Task: estimate the r²SCAN+rVV10 result for MgZnTe2 (P3m1) (at 300 K).
Answer: third-order anharmonic force in classically sampled thermal configurations as a percent of the harmonic force 22, percentage share of four-phonon interactions in the scattering of heat-conducting phonons 21 and tunnelling contribution as a percentage of thermal conductivity 0.00

Task: estimate the r²SCAN+rVV10 result for (NH₄)₂C₂O₄·H₂O (P2₁2₁2, no. 18) (remark: without LO-TO splitting).
Answer: top zone-centre optical mode 3345 cm^-1

Task: estimate the r2SCAN result for MgCO₃ (P321, no. 150).
Answer: peak electromechanical coupling k² of the shear thickness mode 0.1 %, maximum e31,f 0.11 C/m² and largest piezoelectric energy harvesting (PEH) figure of merit 0.18 GPa

Q: What does r2SCAN give for Tl₆Si₂O₇ (P3̄, no. 147) (remark: without LO-TO splitting)?
A: The top zone-centre optical mode is 1028 cm^-1.

Q: What does r2SCAN give for Ca₄SmO(BO₃)₃ (Cm, no. 8)?
A: The frequency-pressure slope of the highest phonon mode is 5.2 cm-1/GPa, the −∂ln ν/∂ln V for the topmost phonon mode is 0.41, the lowest mode gamma of vibrations at 50 cm-1 or higher is -0.1 and the B is 107 GPa.

Task: estimate the r²SCAN with spin–orbit coupling result for holes in Rb2ScSi4O10F (I4/m).
Answer: Seebeck coefficient (1e+18 cm⁻³ doping, 300 K) 696 μV/K, Seebeck coefficient (1e+19 cm⁻³ doping, 300 K) 498 μV/K, Seebeck coefficient (1e+20 cm⁻³ doping, 300 K) 301 μV/K and Seebeck coefficient (1e+21 cm⁻³ doping, 300 K) 113 μV/K

Q: What does PBEsol with spin–orbit coupling give for Heusler Ni₂HfGa?
A: The Tc assuming an effective Coulomb repulsion μ* of 0.10 is 5.2 K and the Tc assuming an effective Coulomb repulsion μ* of 0.16 is 3.2 K.

Q: What does r2SCAN give for the 1s core orbital of oxygen in Ag₂O₃ (Fdd2, no. 43) (reference: IrO2, in space group 136)?
A: The core-level binding energy referenced to the VBM is 527.94 eV, the XPS binding energy shift is -2.06 eV, the initial-state shift is -1.89 eV and the final-state relaxation component of ΔBE is -0.16 eV.

Task: estimate the r²SCAN+U result for MnGe2O6 (P42/mnm) (at 600 K).
Answer: third-order anharmonic force in classically sampled thermal configurations as a percent of the harmonic force 16, percentage share of four-phonon interactions in the scattering of heat-conducting phonons 6 and tunnelling contribution as a percentage of thermal conductivity 5

Q: What does r2SCAN give for Zr(O₂)(SO₄) (Pnma, no. 62) (remark: has imaginary modes)?
A: The softest phonon mode frequency (negative if unstable) is -112 cm^-1 and the highest lattice vibrational frequency is 1281 cm^-1.

Q: What does r²SCAN with spin–orbit coupling give for p-type transport in K₂Ba₃Cu₂Sb₂S₁₀ (C2/m, no. 12) (remark: The undoped crystal's own electrons and holes change the coefficient by 10 μV/K or more up to 10¹⁸ per cm³ at 900 K, and the second set's often at heavier doping and lower temperature too. Those values hang on the gap, and on giving electrons and holes the same relaxation time. r2SCAN usually makes a gap too narrow. HSE06 gives these bands a gap of 2.23 eV)?
A: The Seebeck coefficient (1e+18 cm⁻³ doping, 600 K) is 706 μV/K, the Seebeck coefficient (1e+19 cm⁻³ doping, 600 K) is 508 μV/K, the Seebeck coefficient (1e+20 cm⁻³ doping, 600 K) is 309 μV/K and the Seebeck coefficient (1e+21 cm⁻³ doping, 600 K) is 109 μV/K.

Task: estimate the r²SCAN with spin–orbit coupling result for Ba₄In₆O₁₃ (Iba2, no. 45) (remark: The undoped crystal's own electrons and holes change the coefficient by 10 μV/K or more up to 10¹⁸ per cm³ at 900 K, and the second set's often at heavier doping and lower temperature too. Those values hang on the gap, and on giving electrons and holes the same relaxation time. r2SCAN usually makes a gap too narrow. HSE06 gives these bands a gap of 1.65 eV).
Answer: Seebeck coefficient S of the undoped material at 600 K -287 μV/K and Seebeck coefficient S of the undoped material at 900 K -195 μV/K